Relaxed structures from a DFT study of the etch step F2(g) → F (on 2 La and 1 O) + F (on 3 La), with the surface's La-O formed (F2 breaking its F-F bond) on bare hexagonal La2O3(0001)

They can include metastable forms, forms that only their symmetry keeps from distorting, and reference structures, such as a clean host or a free molecule. Many lattices were held, and may come from another functional. Learned potentials proposed many of the starting structures, and made any amorphous part.

A slab (2 F, 36 La and 54 O atoms), relaxed in r2SCAN+rVV10 with the first 45 atoms held:
92
Lattice="11.7859 0 0 -5.893 10.2069 0 0 0 27.5" pbc="T T F"
O 1.963 1.134 6
O 5.891 1.134 6
O 9.82 1.134 6
O -0.001 4.536 6
O 3.927 4.536 6
O 7.856 4.536 6
O -1.966 7.938 6
O 1.963 7.938 6
O 5.891 7.938 6
La -0.001 2.267 6.603
La 3.928 2.267 6.603
La 7.856 2.267 6.603
La -1.965 5.67 6.603
La 1.963 5.67 6.603
La 5.892 5.67 6.603
La -3.93 9.072 6.603
La -0.001 9.072 6.603
La 3.928 9.072 6.603
O 3.926 0 8.106
O 7.855 0 8.106
O 11.784 0 8.106
O 1.962 3.402 8.106
O 5.891 3.402 8.106
O 9.819 3.402 8.106
O -0.002 6.805 8.106
O 3.926 6.805 8.106
O 7.855 6.805 8.106
La 1.96 1.131 9.585
La 5.888 1.131 9.585
La 9.817 1.131 9.585
La -0.005 4.533 9.585
La 3.924 4.533 9.585
La 7.853 4.533 9.585
La -1.969 7.936 9.585
La 1.96 7.936 9.585
La 5.888 7.936 9.585
O -0.004 2.265 10.241
O 3.924 2.265 10.241
O 7.853 2.265 10.241
O -1.968 5.668 10.241
O 1.96 5.668 10.241
O 5.889 5.668 10.241
O -3.933 9.07 10.241
O -0.004 9.07 10.241
O 3.924 9.07 10.241
O 9.81 1.102 12.027
O -0.034 4.579 11.97
O 7.88 4.553 11.986
O -1.927 7.899 11.978
O 5.858 7.937 12.03
O 5.877 1.128 12.098
O 1.987 1.154 12.102
O 3.931 4.497 12.109
O 1.937 7.953 12.054
La -3.901 9.016 12.644
La -0.026 2.324 12.666
La 7.867 2.308 12.686
La -1.986 5.664 12.693
La 1.949 5.655 12.7
La 5.925 5.663 12.726
La 3.91 9.047 12.652
La -0.043 9.064 12.704
La 3.937 2.255 12.753
O -3.926 6.891 14.097
O -2.088 9.913 14.109
O 0.036 0.062 14.25
O -1.882 3.313 14.19
O 1.569 3.534 14.188
O 6.198 3.514 14.18
O 0.03 6.75 14.24
O 3.891 6.802 14.187
O 7.932 0.087 14.26
O 3.856 2.243 15.376
La 1.966 0.994 15.476
La 9.726 1.052 15.569
La 0.018 4.664 15.671
La 1.964 7.935 15.709
La -1.981 7.954 15.697
La 5.894 7.999 15.654
La 5.969 1.249 15.795
La 4.005 4.583 15.794
La 7.761 4.473 15.878
O 5.901 5.834 16.238
O -2.01 5.671 16.253
O 0 9.13 16.262
O 3.91 9.064 16.289
O 7.997 2.196 16.371
O 2.002 5.706 16.375
O -3.918 9.107 16.356
O -0.07 2.196 16.598
F 5.586 3.27 17.143
F 1.07 2.693 17.411
